Computed values

With MACE-MPA-0 (machine-learned potential), we obtain for MgMn$_{4}$S$_{4}$Te (No. 119) a stiffness matrix element C44 of 17.50 GPa, a Poisson's ratio (Hill) of 0.368, a polycrystalline P-wave velocity of 4.197 km s⁻¹, a S-wave velocity of the polycrystalline material of 1.916 km s⁻¹ and a θ$_{D}$ from the mean sound velocity of 221.4 K. Calculations on PdIn$_{2}$ (No. 225) with PBEsol yield a stiffness matrix element C44 of 28.84 GPa, a Poisson's ratio (Hill) of 0.363, a polycrystalline P-wave velocity of 3.833 km s⁻¹, a S-wave velocity of the polycrystalline material of 1.776 km s⁻¹ and a θ$_{D}$ from the mean sound velocity of 214.5 K.